Calculated properties

Compound & Case & Method & Remark & Result \\
\hline
the reaction RhCl(CO)2* → Rh(CO)2* + Cl* on Rh(211) precovered with 7.5 CH3 per nm² & 1.07 nm² cell & optB88-vdW//rev-vdW-DF2 & the same calculation in rev-vdW-DF2 missed its lab check on clean surfaces' barriers; the layer rearranges into a higher form than its reference, and a lower one may exist; the barrier may be too high, as the path starts above the reactants' lowest state; the saddle has no imaginary mode on a rigid slab & activation energy from the adsorbed reactant 0.17 eV \\
reaction Ir(CH2CHCHCH2)(Cp)* → Ir(Cp)* + CH2CHCHCH2* on Ir(211) precovered with 7.7 O per nm² & supercell area of 1.82 nm² & optB88-vdW//rev-vdW-DF2 & the same calculation in rev-vdW-DF2 missed its lab check on clean surfaces' barriers & activation energy from the adsorbed reactant 0.75 eV; E$_{TS}$ − E(gas-phase reactant) -1.61 eV; TS energy shift, covered minus clean surface, gas-referenced 2.51 eV \\
surface step HCl_ads → Cl_ads + H_ads on NiSi$_{2}$(111) (Si-terminated) with 15.6 Ni per nm² preadsorbed & supercell area of 1.15 nm² & optB88-vdW//rev-vdW-DF2 & the same calculation in rev-vdW-DF2 missed its lab check on clean surfaces' barriers & activation energy from the adsorbed reactant 0.08 eV; reverse reaction barrier with respect to separately adsorbed products 0.60 eV; E$_{TS}$ − E(gas-phase reactant) -0.32 eV \\
CH$_{2}$C(N)NC* dissociation into CH$_{2}$CN* and CN* on the Al/Ru-terminated RuAl(110) surface & - & r2SCAN+rVV10//rev-vdW-DF2 & the same calculation in rev-vdW-DF2 missed its lab check; the slab's lower magnetic state isn't used & activation energy from the adsorbed reactant 1.03 eV \\
reaction Al(hfac)Cl* → Al(hfac)* + Cl* on Al/Cu-terminated η2-CuAl(001) (axes b < c < a) & hfac: hexafluoroacetylacetonate & optB88-vdW//rev-vdW-DF2 & the same calculation in rev-vdW-DF2 missed its lab check & activation energy from the adsorbed reactant 0.62 eV \\
reaction Me-amd* → CH3CNCH3* + CH3N* on Al/Cu-terminated θ-CuAl2(101) & Me-amd: N,N'-dimethylacetamidinate & RPBE//rev-vdW-DF2 & - & activation energy from the adsorbed reactant 1.37 eV \\
surface step Pt(PF$_{3}$)* → Pt* + PF$_{3}$* on the Si-terminated (011) facet of PtSi (axis convention b < a < c) at 10.1 Si/nm² precoverage & supercell area of 1.58 nm² & r2SCAN+rVV10//rev-vdW-DF2 & the same calculation in rev-vdW-DF2 missed its lab check on clean surfaces' barriers; the saddle has no imaginary mode on a rigid slab & activation energy from the adsorbed reactant 1.80 eV \\
the reaction COOH* → CO2* + H* on Al-terminated Ni2Al3(10-11) & - & RPBE//rev-vdW-DF2 & - & activation energy from the adsorbed reactant 1.14 eV \\
the reaction H2O* → OH* + H* on Ru(10-15) precovered with 1.2 dmbd per nm² & 1.69 nm² cell, dmbd: 2,3-dimethylbutadiene & optB88-vdW//rev-vdW-DF2 & the same calculation in rev-vdW-DF2 missed its lab check on clean surfaces' barriers & activation energy from the adsorbed reactant 0.53 eV; reverse reaction barrier with respect to separately adsorbed products 1.48 eV \\
reaction Hf(MeCp)* → Hf* + (MeCp)* on Hf/N-terminated HfN(100) & - & optB88-vdW//rev-vdW-DF2 & the same calculation in rev-vdW-DF2 missed its lab check; DFT didn't follow the whole path & activation energy from the adsorbed reactant 1.17 eV \\
the reaction MoF6* → MoF5* + F* on Mo(110) precovered with 10.7 O per nm² & 1.12 nm² cell & RPBE//rev-vdW-DF2 & the layer rearranges into a higher form than its reference, and a lower one may exist; an adsorbed state may be short-lived; the layer has a lower arrangement that the search missed & activation energy from the adsorbed reactant 0.38 eV \\
reaction Si(CH3)(N(CH3)2)* → N(CH3)2* + SiCH3* on W(110) & - & optB88-vdW//rev-vdW-DF2 & the same calculation in rev-vdW-DF2 missed its lab check & activation energy from the adsorbed reactant 0.74 eV \\